Simulation summary

KEuHfNbO6 in F-43m, no. 216 by LAK → magnetization M 0.7 μB per atom
VMnNiSn in F-43m, at 16 GPa by PW91 (remark: doubtful) → magnetization M 0.1 μB per atom
Bi2RuFeO6 in R3, no. 146, biaxially strained by +2% in the (0001) plane by r2SCAN → magnetization M 0.5 μB per atom
LiCuNiF4 in Imma, no. 74 by PBE+U → magnetization M 0.3 μB per atom
BaMnF6 in Cmme, no. 67 by PBE+U → magnetization M 0.4 μB per atom
CrAuO2 in R-3m, no. 166, 10 GPa by LDA (VWN) → magnetization M 0.8 μB per atom
CrNbC2 in R-3m, no. 166 by revPBE → magnetization M 0.4 μB per atom
Na2IrO3 in C2/m by PBE → magnetization M 0.2 μB per atom
V2SSe3 in P3m1, on the lattice of Nb2SSe3 by LDA → magnetization M 0.2 μB per atom
Mn2Co4TlGa in R-3m, no. 166 by r2SCAN → magnetization M 1.4 μB per atom
LaSb2FeO6 in R3, no. 146, 7.5 GPa by revPBE → magnetization M 0.5 μB per atom
ZrTi3VN5 in I4mm, no. 107 by PBE → magnetization M 0.1 μB per atom